## Zr₂TiMoN₄ (P2/m)
GGA-PBEsol results
formation energy: -1.6 eV atom⁻¹

## WAu2Ni2 (C2/m)
MACE-MPA-0 (machine-learned potential) results
formation energy: 0.2 eV atom⁻¹

## UCo₂Ge₂ (I4/mmm)
GGA-PBEsol results
formation energy: -0.3 eV atom⁻¹

## MgScPt₄Ga₂ (Amm2)
MACE-MPA-0 (machine-learned potential) results
formation energy: -0.9 eV atom⁻¹

## VPt₄Si₅ (P3m1)
WC results
remark: doubtful: it includes the strain energy of another functional's geometry
formation energy: -0.5 eV atom⁻¹

## NbMn₃Pd₁₂ (P4/mmm)
GGA-PBEsol results
formation energy: -0.3 eV atom⁻¹

## Na₂AgP (Cmcm)
GGA-PBEsol results
formation energy: -0.3 eV atom⁻¹

## HfTiAsSb (P3m1), P3m1 order with 25% unlike pairs
r²SCAN-L results
remark: doubtful: it includes the strain energy of another functional's geometry
formation energy: -0.7 eV atom⁻¹

## Hf2NbVN4 (P-1), P-1 order with 80% unlike pairs
HSE results
remark: doubtful: it includes the strain energy of another functional's geometry
formation energy: -1.5 eV atom⁻¹

## Mg₄Co₈Al₃Si (Pm3̄m)
r²SCAN+rVV10 results
formation energy: -0.1 eV atom⁻¹

## TiCo₂Si₆ (P3̄m1)
LAK results
remark: doubtful: it includes the strain energy of another functional's geometry
formation energy: -0.2 eV atom⁻¹

## Bi4SiS4 (Cc)
r²SCAN results
formation energy: -0.2 eV atom⁻¹

## LiFeSe2 (R-3m)
SevenNet-0 (machine-learned potential) results
formation energy: -0.6 eV atom⁻¹

## Sr2IrPtGa4 (Amm2)
DFT-LDA results
remark: doubtful: it includes the strain energy of another functional's geometry
formation energy: -0.7 eV atom⁻¹

## MgCu5 (P-62m)
r²SCAN results
formation energy: 0.0 eV atom⁻¹

## PdAg₃ (P6₃/mmc)
HSE results
remark: doubtful: it includes the strain energy of another functional's geometry
formation energy: -0.1 eV atom⁻¹